Simulation summary

Compound	Symmetry	Theory	Remark	Mixing enthalpy with respect to Immm Mg4ZnO5 and Immm Mg4CdO5 [meV/atom]
ordered Mg0.8Zn0.1Cd0.1O	No. 12	WC	doubtful: it includes the strain energy of another functional's geometry	1.793